derived from Berry phases for the Born charges (r²SCAN+U) run on V3Sr2O9 in Cc, monoclinic finished: largest principal component of the Born dynamical charge on vanadium = 5.53 e
derived from Berry phases for the Born charges (r²SCAN+U) run on VGaNaO4 in P2/c, monoclinic finished: largest principal component of the Born dynamical charge on vanadium = 6.99 e